Calculated properties

| compound | symmetry | case | functional | remark | result |
|---|---|---|---|---|---|
| Hf₂Nb₂B₃ | C2/m | biaxially strained by +2% in the (001) plane, cell otherwise fixed | r²SCAN | doubtful | E(ε) − E(0) 13.70 meV atom⁻¹ |
| CoPt₄Ni₃Si₄ | Pm | +3% (001) biaxial strain | SevenNet-0 (machine-learned potential) | - | E(ε) − E(0) 13.62 meV atom⁻¹; mean in-plane stress σ∥ (positive = tensile) 5.678 GPa |
| AuNiSn | P6̄2m | -0.8% (112̄0) biaxial strain | PET-OMAD-S (machine-learned potential) | - | E(ε) − E(0) 0.548 meV atom⁻¹; mean in-plane stress σ∥ (positive = tensile) -0.721 GPa |
| WAu₅ | P6̄2m | +1.2% (0001) biaxial strain | EAM (force field) | - | E(ε) − E(0) 3.180 meV atom⁻¹; mean in-plane stress σ∥ (positive = tensile) 2.372 GPa |
| Ti₄CoCu₈Al₃ | P4/mmm | +0.8% (001) biaxial strain | PET-OMat-S (machine-learned potential) | - | E(ε) − E(0) 0.252 meV atom⁻¹; mean in-plane stress σ∥ (positive = tensile) 0.377 GPa |
| GeSi₂O₆ | C222 | biaxially strained by +1.6% in the (001) plane, cell otherwise fixed | PET-OMAD-S (machine-learned potential) | - | E(ε) − E(0) 5.568 meV atom⁻¹; mean in-plane stress σ∥ (positive = tensile) 3.726 GPa |
| TaW₇ | P4/mmm | +2% (100) biaxial strain | GFN1-xTB (tight binding) | - | E(ε) − E(0) 22.91 meV atom⁻¹; mean in-plane stress σ∥ (positive = tensile) 10.20 GPa |
| Mn3FeAl4 | P4/mmm | -4.5% uniaxial strain along [001], other dimensions held | PBEsol | - | E(ε) − E(0) 17.39 meV atom⁻¹; longitudinal stress in uniaxial tension (+) or compression (−) -10.13 GPa |
| MgHg3S2Se2 | R3m | +1% biaxial strain in the (0001) plane | MACE-MPA-0 (machine-learned potential) | - | E(ε) − E(0) 1.409 meV atom⁻¹; mean in-plane stress σ∥ (positive = tensile) 0.800 GPa |
| InAl₇N₂P₆ | Pmm2 | -2.4% uniaxial strain parallel to [010] | GFN1-xTB (tight binding) | - | E(ε) − E(0) 3.240 meV atom⁻¹; longitudinal stress in uniaxial tension (+) or compression (−) -2.176 GPa |
| PuNTe | P4/nmm | +2% (001) biaxial strain | SevenNet-l3i5 (machine-learned potential) | - | E(ε) − E(0) 16.49 meV atom⁻¹; mean in-plane stress σ∥ (positive = tensile) 7.808 GPa |
| Pb3SnS2Se2 | Pmm2 | +1.5% uniaxial strain along [100], other dimensions held | PBEsol | - | E(ε) − E(0) 1.706 meV atom⁻¹; longitudinal stress in uniaxial tension (+) or compression (−) 1.389 GPa |
| Cu₃CS₄ | I4̄2m | +0.5% uniaxial strain parallel to [001] | HSE06 | - | E(ε) − E(0) 0.108 meV atom⁻¹; longitudinal stress in uniaxial tension (+) or compression (−) 0.336 GPa |
| Hf2Zr2CN3 | P3m1 | +3% biaxial strain in the (0001) plane, other dimensions held | r²SCAN | doubtful | E(ε) − E(0) 41.02 meV atom⁻¹ |
| Fe3As2O8 | P-1 | -2% biaxial strain in the (001) plane | PET-OMat-S (machine-learned potential) | - | E(ε) − E(0) 4.287 meV atom⁻¹; mean in-plane stress σ∥ (positive = tensile) -2.450 GPa |
| Nb₂V₂PdIn | Cmm2 | -1.6% uniaxial strain parallel to [010] | SevenNet-l3i5 (machine-learned potential) | doubtful: it relaxed to a cell whose proportions differ from the given one's by over 8% | E(ε) − E(0) 1.266 meV atom⁻¹; longitudinal stress in uniaxial tension (+) or compression (−) -1.518 GPa |
| ordered Hf₀.₂Ti₀.₈N | I4/mmm | +2.25% uniaxial strain parallel to [110] | GFN1-xTB (tight binding) | - | E(ε) − E(0) 4.576 meV atom⁻¹; longitudinal stress in uniaxial tension (+) or compression (−) 6.026 GPa |
| In4Te2SeS | R3m | +2.25% biaxial strain in the (0001) plane | vdW-DF3-opt1 | - | E(ε) − E(0) 5.482 meV atom⁻¹; mean in-plane stress σ∥ (positive = tensile) 1.257 GPa |
| Pb3CdSSe3 | P4mm | +1% biaxial strain in the (001) plane | LDA | - | E(ε) − E(0) 2.278 meV atom⁻¹; mean in-plane stress σ∥ (positive = tensile) 1.508 GPa |
| HfTiGe | P6̄2m | +1% uniaxial strain parallel to [112̄0] | PET-MAD-S 1.6 (machine-learned potential) | - | E(ε) − E(0) 0.922 meV atom⁻¹; longitudinal stress in uniaxial tension (+) or compression (−) 1.616 GPa |
| AuCl3 | P21/c | -0.5% uniaxial strain along [100] | r²SCAN+D3(BJ) | - | E(ε) − E(0) 0.050 meV atom⁻¹; longitudinal stress in uniaxial tension (+) or compression (−) -0.031 GPa |
| Zr₂AuGa₃ | R3̄m | +1.2% (112̄0) biaxial strain | PET-MAD-S 1.6 (machine-learned potential) | - | E(ε) − E(0) 4.185 meV atom⁻¹; mean in-plane stress σ∥ (positive = tensile) 3.182 GPa |
| VMnCo4Ga2 | R-3m | +3% biaxial strain in the (0001) plane | PET-OMat-S (machine-learned potential) | - | E(ε) − E(0) 22.50 meV atom⁻¹; mean in-plane stress σ∥ (positive = tensile) 9.596 GPa |
| gamma-MgH2 | Pbcn | -0.8% uniaxial strain along [010] | MACE-MPA-0 (machine-learned potential) | - | E(ε) − E(0) 0.144 meV atom⁻¹; longitudinal stress in uniaxial tension (+) or compression (−) -0.578 GPa |
| ZnGaAsS | R3m | -1.6% (0001) biaxial strain | r²SCAN | - | E(ε) − E(0) 5.866 meV atom⁻¹; mean in-plane stress σ∥ (positive = tensile) -2.831 GPa |
| CrRu₂Rh₆ | C2/m | +2.4% (001) biaxial strain | SevenNet-0 (machine-learned potential) | - | E(ε) − E(0) 15.46 meV atom⁻¹; mean in-plane stress σ∥ (positive = tensile) 7.035 GPa |
| Fe₁₃Ge₃ | Pm3̄m | +3% uniaxial strain parallel to [111] | PBEsol | doubtful | E(ε) − E(0) 9.608 meV atom⁻¹ |
| Mg2SnSiN4 | I-4 | -3% biaxial strain in the (001) plane | PBEsol | - | E(ε) − E(0) 11.08 meV atom⁻¹; mean in-plane stress σ∥ (positive = tensile) -5.099 GPa |
| M-type LuTaO₄ | C2/c | +1% (001) biaxial strain | PET-OMat-S (machine-learned potential) | - | E(ε) − E(0) 1.752 meV atom⁻¹; mean in-plane stress σ∥ (positive = tensile) 2.312 GPa |
| CaTiF₆ | Fm3̄m | +2% (001) biaxial strain | PBEsol | - | E(ε) − E(0) 6.634 meV atom⁻¹; mean in-plane stress σ∥ (positive = tensile) 2.884 GPa |
| CdTl₄P₄Se | R3m | +3.6% [11̄00] uniaxial strain, lateral dimensions fixed | SevenNet-0+D3(BJ) (machine-learned potential) | - | E(ε) − E(0) 7.464 meV atom⁻¹; longitudinal stress in uniaxial tension (+) or compression (−) 2.338 GPa |
| BaCoO2 | Cmme | -1.5% biaxial strain in the (010) plane | SevenNet-0 (machine-learned potential) | - | E(ε) − E(0) 4.017 meV atom⁻¹; mean in-plane stress σ∥ (positive = tensile) -2.791 GPa |